Computed values

Within r2SCAN, a (1 1 0)-oriented Y2ScZn surface (space group P4mm) (7.3-Å-thick slab) is found to have an average nearest-neighbour interatomic distance of 2.988 angstrom, a z_max − z_min of the slab's atomic positions of 5.018 angstrom and a minimum nearest-neighbour distance of 2.750 angstrom.

Within optB86b-vdW, a neutral vacant Si site (Va(Si)) (next to 5 Si, 4 Ti and 1 W) in Ti3WSi8 (space group C222) (supercell of 24 atoms) is found to have an average DOS within approximately ±0.4 eV of the Fermi level of 0.389 states/eV per atom.

The (100) surface of BeZnSn2As4 (space group I-4) (14.3 Å film) was studied in HSE06, where its theoretical minimum direct energy gap equals 1.564 eV.

A neutral vacant Sr site (Va(Sr)) in SrPd2ZnGa (space group I-4m2) (25-atom cell, chemical potentials of the pure elements) was studied in PBEsol, where its formation enthalpy equals 3.60 eV.

Within PBEsol, a (0 1 0)-oriented Sc5As4Se surface (space group Immm) (10.8-Å-thick slab) is found to have a theoretical band gap of 0.00 eV.

A substitutional O impurity at the F site (O(F)) in RuAgF6 (space group P-31c) (2.78% O-doped) was studied in LDA (remark: doubtful: the moment doesn't fit the electron count, so bands are partly filled on this k-mesh), where its total spin magnetic moment of the cell equals 16.67 μ_B and its maximum site-projected spin moment equals 1.883 μ_B.

Within HSE06, Ni7GaP2 (space group I4/mmm) is found to have a theoretical band gap of 0.00 eV.

Co substituting for Cu in CuBS2 (space group I-42d) (1 in 8) was studied in PBEsol, where its total spin magnetic moment of the cell equals 2 μ_B and its maximum site-projected spin moment equals 1.483 μ_B.